Calculated properties

1. rhombohedral CrMnTe₃ [R3̄]: r2SCAN+rVV10 shear modulus 23.9 GPa, Young's modulus 62.9 GPa, Poisson ratio 0.32, density 6.32 g/cm³, hydrostatic bulk modulus 56.6 GPa, universal anisotropy index 0.29
2. cubic CdTl₆I₂Br₆ [Fm3̄m]: r2SCAN+rVV10 volume 39.7 Å³ per atom
3. trigonal Ca₃P₂S₈ [P3̄m1]: hybrid DFT (HSE06) theoretical least direct gap 2.41 eV, theoretical band gap with spin-orbit coupling 2.39 eV
4. trigonal ordered BiSeI₀.₅Cl₀.₅ [P3m1]: r2SCAN+SOC valence spin splitting 87 meV, conduction spin splitting 170 meV, conduction spin splitting coefficient α 1.7 eV Å
5. orthorhombic MoSc₂C₃ [Pbam]: DFT (r2SCAN) colour CIELAB (L*) 70, colour CIELAB (a*) 4, colour CIELAB (b*) 1, colour CIELAB (C*) 4
6. orthorhombic Ba₅As₂O₂ [Fmmm]: r2SCAN+rVV10 hole mass (along c) 0.60 m_e, hole mass (along a) 1.1 m_e, hole mass (along b) 1.2 m_e
7. rhombohedral perovskite TiHgO₃ [R3̄c]: r2SCAN shifted to the HSE06 gap refractive index at long wavelengths 2.56, electronic permittivity 6.57, refractive index at 589 nm 2.73, birefringence at long wavelengths 0.102, birefringence at 589 nm 0.116, Abbe number 12
8. Ag3BiSe3 [R3c]: r2SCAN+rVV10 mean Bader charge (Ag) 0.31 e, mean Bader charge (Bi) 1.03 e, mean Bader charge (Se) -0.65 e
9. hexagonal YLuO₃ [P6₃/mmc]: DFT (r2SCAN) shear modulus 67.2 GPa, Young's modulus 176 GPa, Poisson ratio 0.31, density 7.08 g/cm³, hydrostatic bulk modulus 150 GPa, universal anisotropy index 0.14
10. monoclinic MnMgGe₂O₆ [C2/c]: r2SCAN+U shifted to the HSE06 gap refractive index at 589 nm (at 39° from c) 1.83, refractive index at 589 nm (along b) 1.86, refractive index at 589 nm (at 49° from a) 1.87
11. C2H4N3O4PZn [Pca21]: r2SCAN+rVV10 formation energy -0.94 eV per atom
12. hexagonal GaMn₃C₂ [P6₃/mmc]: DFT (r2SCAN) field gradient Vzz (Ga) -9.98 ×10²¹ V/m², field gradient's asymmetry (Ga) 0.00, quadrupole coupling size (Ga) 41.3 MHz, highest NQR line (Ga) 20.6 MHz, field gradient Vzz (C) 0.62 ×10²¹ V/m², field gradient's asymmetry (C) 0.00